Calculated properties

| formula | system | method | remark | result |
|---|---|---|---|---|
| the reaction MoBr* → Mo* + Br* on Mo/N-terminated β-Mo2N(001) | - | harmonic transition-state theory on rev-vdW-DF2 | this method missed its lab check on barriers | 200 °C forward rate constant, log10(k/s⁻¹) 8.6; 300 °C forward rate constant, log10(k/s⁻¹) 9.3; 400 °C forward rate constant, log10(k/s⁻¹) 9.8; lg(k_rev/s⁻¹) at 300 °C, site-normalised, unit coverages 10.4 |
| Ca-substituted wurtzite ZnO (8.33% cation-site substitution) | (0001) film at -1% biaxial strain, one quasi-random Zn44Ca4O48 cell | r2SCAN | the same calculation in r2SCAN+rVV10 missed its lab check | ε∞,⊥ 4.15; εzz^∞ (z ∥ c) 4.24 |